Computed values

crystal & symmetry & system & functional & remark & result \\
\hline
Si0.5Ge0.5(100)-(2×1), with one H on each dimer atom, after adsorbing 3.3 HCl per nm² & - & removal of one surface atom as GeCl4(g), 1.23 nm² slab cell & rev-vdW-DF2//r²SCAN+rVV10 & not checked against measurements; a rebuilt layer, which a real surface needn't reach; an upper bound; one random arrangement of the alloy & energy of removal at the most favourable site found, using surface ligands where any are needed 3.85 eV \\
Ru & P63/mmc & ordered alloy with Ga on 1 of 16 Ru sites, neutral Ru15Ga cell of symmetry P-6m2, in tension along [0001], other stresses relaxed & r2SCAN meta-GGA & not checked against measurements; run without spin, though a magnetic state lies lower at the highest stress; earlier instabilities weren't tested; the pure host has one before its peak & ideal tensile strength σ_ideal at the first Cauchy stress maximum 31.9 GPa; engineering tensile strain at peak stress 12.5 %; relative change in theoretical tensile strength σth vs. the pure host -29.8 % \\
interstitial hydrogen near the interface between amorphous Al2O3 and the underlying amorphous SiO2 & - & 4.3 Å inside a-SiO2 from interface 2, coordinated by 1 O (q = +1) or 1 Si (q = -1) & HSE06 hybrid DFT & one site in one model; a metastable level; its rebonding leaves an atom further out short of a bond; the H stays a proton, with its electrons on the stack's own atoms; this method missed its lab check & (0/-1) charge transition level above the a-Al2O3 VBM 3.54 eV; CTL (0/-1) depth below the a-Al2O3 CBM 1.90 eV; (0/-1) charge transition level above the a-SiO2 VBM 4.03 eV; CTL (0/-1) depth below the a-SiO2 CBM 3.44 eV \\
amorphous In-Zn mixed oxide with a molar In-to-Zn ratio of 1:1 & - & In atom (bonded to 5 O; 2.59 Å from the defect) at interstitial H (charge -1; as a hydroxyl; nearest metals Zn at 2.5 Å, In at 2.6 Å, In at 2.8 Å, Zn at 2.8 Å and In at 3.5 Å) & r2SCAN meta-GGA & such values missed their lab check, which had only other elements; a learned potential made the glass; it may ionize in a larger cell; metals trap two of the electrons, and in HSE06 such forms are almost never as stable as charge +1; includes a lasting rearrangement of the glass; the sign means little, as η is near 1 & C_Q(¹¹⁵In) 204 MHz; electric-field-gradient (EFG) asymmetry η 0.90 \\
gaseous silicon tetrachloride (SiCl4) & - & Si atom (bonded to 4 Cl), isolated-molecule calculation & CCSD(T) with a fixed core hole on r²SCAN+rVV10 geometries & - & Si 2p3/2 core-level shift with respect to Si bound to 4 H atoms in gaseous SiH4 2.99 eV \\
solid Bi2(Et)4 & - & molecular solid, P21/c, 2 f.u. per primitive cell & r²SCAN-D4//rev-vdW-DF2 & the same calculation in rev-vdW-DF2 missed its lab check on differences between like compounds; melting and decomposition are ignored; this method overstates metal-organics' vapor pressures, on average over tenfold & log₁₀[p_vap(0 °C)/Pa] 0.3; log₁₀[p_vap(25 °C)/Pa] 1.8; log₁₀[p_vap(50 °C)/Pa] 3.0; log₁₀[p_vap(100 °C)/Pa] 4.9; temperature for a sublimation pressure of 1 Torr 305 K \\
initially bare monoclinic WO3(001), after adsorbing 2.8 HBr per nm² & - & removal of one surface atom as WO2Br2(g), 1.08 nm² cell & rev-vdW-DF2//r²SCAN+rVV10 & not checked against measurements; an upper bound & energy of removal at the most favourable site found, using surface ligands where any are needed 3.64 eV \\
Al on Si's site near the interface of Si3N4 on the polar faces of Al0.25Ga0.75N & - & 2.6 Å into the amorphous Si3N4 from interface 1, the metal face, (0001), of Al0.25Ga0.75N against Si3N4, at a site bonded to 4 N & HISS & one site in one model; a metastable level in HSE06; the defect moves or rebonds away from this site; the same calculation in HSE06 missed its lab check & Et − Ev (0/-1), Al0.25Ga0.75N 1.30 eV \\